First-principles data

We ran PBEsol on a Nb4TiC4(001) slab [I4/m, #87] (film thickness 6.7 Å) and found that its surface energy is 1.97 J/m2.

When a Sn2Ir2Ba(100) slab [I4/mmm, #139] (film thickness 6.7 Å) is calculated with optB88-vdW (remark: doubtful: it includes the strain energy of another functional's geometry), the surface energy is 1.27 J/m2.

When an InCa3N3(0001) slab [P63/m, #176] (film thickness 10.0 Å) is calculated with LDA (remark: doubtful: it includes the strain energy of another functional's geometry), the surface energy is 0.75 J/m2.

We ran HSE06 on the (11-20) surface of SrNiCu2 [R-3m] (8.2 Å film) (remark: doubtful: it includes the strain energy of another functional's geometry) and found that its surface energy is 1.00 J/m2.

We ran LDA on the (100) surface of MgZrSn [P4/nmm] (10.2 Å film) (remark: doubtful: it includes the strain energy of another functional's geometry) and found that its surface energy is 1.40 J/m2.

When a Ni2Pt(001) slab [I41/amd, #141] (film thickness 5.5 Å) is calculated with PBEsol+SOC, the surface energy is 2.28 J/m2.

We ran PET-OMAD-S (machine-learned potential) on an Ir2Ti(100) slab [Cmmm, #65] (film thickness 7.7 Å) and found that its surface energy is 3.05 J/m2.

When a Ti2HfSiO8(100) slab [Cmm2, #35] (film thickness 9.6 Å) is calculated with r2SCAN, the surface energy is 1.01 J/m2.

We ran HSE06 on the (10-11) surface of Ti2N [P-31m] (6.5 Å film) (remark: doubtful: it includes the strain energy of another functional's geometry) and found that its surface energy is 2.37 J/m2.

When an ordered PbSe0.5Te0.5(101) slab [I41/amd, #141] (film thickness 11.2 Å) is calculated with HSE06, the surface energy is 0.19 J/m2.

We ran MS-PBEl on a SnGeTe3(010) slab [Ima2, #46] (film thickness 18.9 Å) (remark: doubtful: it includes the strain energy of another functional's geometry) and found that its surface energy is 0.11 J/m2.

We ran SevenNet-l3i5 (machine-learned potential) on a CuAg4(110) slab [Pmmm, #47] (film thickness 4.5 Å) and found that its surface energy is 0.76 J/m2.

When a CsIF(110) slab [I4/mmm, #139] (film thickness 9.3 Å) is calculated with HSE12 (remark: doubtful: it includes the strain energy of another functional's geometry), the surface energy is 0.05 J/m2.

When a Ga2NAs(11-20) slab [R3m, #160] (film thickness 3.6 Å) is calculated with r2SCAN+rVV10 (remark: doubtful: it includes the strain energy of another functional's geometry), the surface energy is 0.37 J/m2.

We ran HSE06 on an IrNbSr(100) slab [P4/nmm, #129] (film thickness 6.8 Å) (remark: doubtful: it includes the strain energy of another functional's geometry) and found that its surface energy is 1.41 J/m2.

When an AlPt2MgBa(100) slab [I-4m2, #119] (film thickness 4.3 Å) is calculated with r2SCAN+SOC (remark: doubtful: it includes the strain energy of another functional's geometry), the surface energy is 0.89 J/m2.